DFT results

1. tetragonal ordered Mg₀.₅Zn₀.₅Se [P4̄m2, #115], tantalum atom occupying a zinc lattice site, an ordered alloy: hybrid DFT (HSE06) emission width at 300 K (electron capture at charge +2) 0.34 eV
2. Al4Sb3As [P-43m], interstitial Ru, an ordered alloy: hybrid DFT (HSE06) (remark: a lower state may be missing; this method missed its lab check on levels) emission width at 300 K (electron capture at charge +1) 0.21 eV